Ta₃VO₁₀ (Pm, No. 6) / HSE06 hybrid DFT / calculated direct band gap 2.678 eV
Zn₃SSeTe (Imm2, No. 44) / TPSS / calculated direct band gap 1.269 eV
Ca₃PSb (Pmm2, No. 25), under biaxial strain of -2.25% in the (010) plane, other dimensions fixed / r2SCAN+D3(BJ) / calculated direct band gap 0.602 eV
HfSSe (C2/m), +0.75% shear strain between [010] and [001] / GW (G0W0@PBE) / calculated direct band gap 1.157 eV
SrPbPI (Pmm2, No. 25), using the SrPbAsI cell parameters / PBE+D3 (remark: doubtful: the gap is so narrow that the bands may be crossed or inverted) / calculated direct band gap 1.038 eV
ordered CuIn₀.₅Al₀.₅O₂ (P3̄m1, No. 164), +1.2% uniaxial deformation along [11̄00] / HSE03 / calculated direct band gap 2.901 eV
VIrSi (F4̄3m, No. 216) / GW (G0W0@PBE) / calculated direct band gap 1.676 eV
ordered W₀.₅Mo₀.₅O₃, nanosheet, +1% in-plane uniaxial strain perpendicular to the shortest lattice vector / HSE06@PBE / calculated direct band gap 4.090 eV
ordered Na₀.₅Li₀.₅NbO₃ (R3, No. 146), under +1.5% shear between [0001] and [11̄00] / HSE06@PBE / calculated direct band gap 5.090 eV
AgTaO3 (Pm-3m), -1% biaxial strain in the (001) plane / HSE06@PBE / calculated direct band gap 4.118 eV
HfSnO4 (Cmmm) / GW (G0W0@PBE) / calculated direct band gap 3.693 eV
2H-zinc selenide / GW (G0W0@PBE) / calculated direct band gap 2.448 eV; vs experiment: band gap = 2.8 eV (wurtzite)
Sr₂PbSnF₈ (P4mm, No. 99), using the Ba₂PbSnF₈ cell parameters / HSE06@PBE / calculated direct band gap 4.447 eV
GaBAs2 (R3m), +2% biaxial strain in the (10-10) plane, other dimensions held / mBJ / calculated direct band gap 0.610 eV
orthorhombic barium titanate, under biaxial strain of +2% in the (100) plane, other dimensions fixed / DFT-LDA / calculated direct band gap 2.853 eV; vs experiment: unstrained BaTiO3 (tetragonal, P4mm): smallest direct gap = 3.13 eV (single crystal, 298 K, from k^2 extrapolation, optical absorption edge)
Sc2InN3 (P-3m1) / HSE03 / calculated direct band gap 2.482 eV